Simulation summary

compound, space group, case, functional, remark, result
the aqueous cleavage of the Si-N bond of Si(OSiH3)2(NH2)-NHSiH3 (a cluster model of silicon oxynitride) by acid hydrolysis with H3O⁺, -, "3 further explicit waters, etchant at 1 mol/L, associative path", r²SCAN-D4/SMD//B3LYP-D4, this method missed its lab check; ωB97M-V's Si-N barriers are far below those from measured etch rates, Δ‡G at 25 °C (greatest increase from the reactants or any preceding local minimum) 25.5 kJ mol⁻¹; log10 of the reaction rate per bond in 1/s from the Eyring equation at 25 °C with 1 M etchant 8.3
removal of one chlorine atom from an isolated MoClBr2 molecule to leave MoBr2, -, -, PBE0-D3(BJ)//ωB97X-D3(BJ), not checked against measurements, energy required to break the bond at T = 0 K 3.92 eV
PbMgLi2, "Fm-3m, #225", -, r²SCAN + Boltzmann transport with electron-phonon scattering, this method missed its lab check, "phonon-limited electrical resistivity at 295 K 18.8 μΩ cm; phonon-limited electron mean free path at 295 K, calculated as ρλ divided by the phonon-limited resistivity 10.2 nm"
unmodified gold (111), -, "ordered monolayer of the thiol C6HF5S (R-SH → RS* + ½ H2, R = pentafluorophenyl), 3.43 molecules per nm², 2 per cell", rev-vdW-DF2, this kind of calculation missed its lab check; without the metal adatoms that real thiolates bind; such tilts were far too large; without the herringbone reconstruction, average chain tilt angle with respect to the surface normal 40 °